Computed values

compound; symmetry; case; method; calculated band-gap energy [eV]
WPtCu; P4/nmm; (100) surface, 4.1 Å film; LDA; 0.00
Ta2NbWC2; P3m1; (11-20) surface, 4.6 Å film; HSE06; 0.00
LaBiO2Te; P21/m; -; PBEsol+D3(BJ); 1.37
MnAu2Ag; I-4m2; (100) surface, 4.0 Å film; GGA-PBEsol; 0.00
Fe3PdNi6; P21/m; -; HSE06; 0.00
PdAu4Al; Amm2; -; GGA-PBEsol; 0.00
RuAs3; P-1; (001) surface, 3.9 Å film; r²SCAN; 0.00
ZrRh5Al4; P4/mmm; (101) surface, 8.7 Å film; LDA; 0.00
HfTaGaC; P-3m1; -; r²SCAN; 0.00
Ti2Ta2NbRu5; P4/mmm; (101) surface, 12.0 Å film; HISS; 0.00
Fe6Co2N; -; (101) surface slab, about 8 Å thick (on the ordered crystal's own axes); HSE06; 0.00
Ca4PdAu2Ag; R-3m; (11-20) surface, 5.0 Å film; GGA-PBEsol; 0.00